TeSe3 [P4/mmm, no. 123] by MACE-MPA-0 (machine-learned potential) → total energy with respect to the Cmmm-ordered phase 40.82 meV atom⁻¹
HfZr2TiN4 [Imma, no. 74], ordered, space group Imma, 62% unlike pairs by DFT (LDA) (remark: doubtful: it includes the strain energy of another functional's geometry) → total energy with respect to the Cmmm-ordered phase -4.515 meV atom⁻¹
MgZnO2 [C2/m, no. 12] by PW91 (remark: doubtful: it includes the strain energy of another functional's geometry) → total energy with respect to the Cmmm-ordered phase -2.494 meV atom⁻¹
TaMo [I41/amd] by EAM (force field) → total energy with respect to the Cmmm-ordered phase 0.279 meV atom⁻¹
TaW [R-3m] by DFT (LDA) (remark: doubtful: it includes the strain energy of another functional's geometry) → total energy with respect to the Cmmm-ordered phase -7.523 meV atom⁻¹
SnSi3O8 [Cmmm], Cmm2 order by hybrid DFT (HSE06) (remark: doubtful: it includes the strain energy of another functional's geometry) → total energy with respect to the Cmmm-ordered phase 0.009 meV atom⁻¹
NbW [R-3m, no. 166] by PET-OMAD-S (machine-learned potential) → total energy with respect to the Cmmm-ordered phase 0.776 meV atom⁻¹
LaSc3N4 [Pm-3m, no. 221], ordered, space group Imma, 50% unlike pairs by DFT-PBEsol (remark: doubtful: it includes the strain energy of another functional's geometry) → total energy with respect to the Cmmm-ordered phase 110.1 meV atom⁻¹
Ti3CN2 [Fmmm, no. 69] by GFN1-xTB (tight binding) → total energy with respect to the Cmmm-ordered phase -0.185 meV atom⁻¹
lutetium orthotantalate [Imm2, no. 44] by DFT-PBEsol → total energy with respect to the Cmmm-ordered phase 21.54 meV atom⁻¹
YScIn2N4 [P2/m, no. 10] by AM05 (remark: doubtful: it includes the strain energy of another functional's geometry) → total energy with respect to the Cmmm-ordered phase -23.28 meV atom⁻¹
Y3AlN4 [Cmmm, no. 65], chemically ordered, Imma by DFT-PBEsol → total energy with respect to the Cmmm-ordered phase 0.000 meV atom⁻¹
Mg4S2SeTe [P2/m, no. 10] by LAK (remark: doubtful: it includes the strain energy of another functional's geometry) → total energy with respect to the Cmmm-ordered phase -23.60 meV atom⁻¹
SnGeO4 [Imm2, no. 44] by DFT (r2SCAN) → total energy with respect to the Cmmm-ordered phase -0.961 meV atom⁻¹
Ge3SiO8 [Immm] by hybrid DFT (HSE06) (remark: doubtful: it includes the strain energy of another functional's geometry) → total energy with respect to the Cmmm-ordered phase 3.938 meV atom⁻¹
YInN2 [Pmmn, no. 59] by PET-OMAD-S (machine-learned potential) → total energy with respect to the Cmmm-ordered phase -20.34 meV atom⁻¹
W2TeO9 [Imma, no. 74], ordered, space group Imma, 44% unlike pairs by DFT (r2SCAN) (remark: doubtful: it includes the strain energy of another functional's geometry) → total energy with respect to the Cmmm-ordered phase -6.242 meV atom⁻¹
TiNb [Pm-3m, no. 221] by rev-vdW-DF2 (remark: doubtful: it includes the strain energy of another functional's geometry) → total energy with respect to the Cmmm-ordered phase 31.54 meV atom⁻¹
NbMo [R-3m, no. 166] by rev-vdW-DF2 (remark: doubtful: it includes the strain energy of another functional's geometry) → total energy with respect to the Cmmm-ordered phase -9.651 meV atom⁻¹